{"compound": "(112̄0)-oriented TaNbC surface", "space_group": "#156", "system": "4.7 Å film", "method": "r2SCAN", "vacuum work function [eV]": 3.46}
{"compound": "(0 1 0)-oriented Nb₂IrPdSi₂ surface", "space_group": "#26", "system": "22.0 Å film", "method": "vdW-DF3-opt1", "vacuum work function [eV]": 4.61}
{"compound": "(0 0 1)-oriented VW₂Si₆ surface", "space_group": "#21", "system": "6.4 Å film", "method": "HISS", "vacuum work function [eV]": 4.35}
{"compound": "(1 0 0)-oriented CaRhIrSn₂ surface", "space_group": "#129", "system": "8.8 Å film", "method": "HSE06", "vacuum work function [eV]": 4.08}
{"compound": "(0001)-oriented Ta₃Mo₄ surface", "space_group": "#166", "system": "13.0 Å film", "method": "HSE06", "vacuum work function [eV]": 3.91}
{"compound": "TiPdNiAu", "system": "(100) film, about 8 Å thick, with Cd for the outermost Au", "method": "PBEsol", "vacuum work function [eV]": 4.36}
{"compound": "(0 0 1)-oriented CaSn₂Bi₂ surface", "space_group": "#63", "system": "4.6 Å film", "method": "r2SCAN", "vacuum work function [eV]": 4.16}
{"compound": "(0001)-oriented C40 TiSi₂ surface", "space_group": "#180", "system": "4.4 Å film", "method": "LDA", "vacuum work function [eV]": 4.26, "expt.": "TiSi2 (Fddd): work function 4 eV"}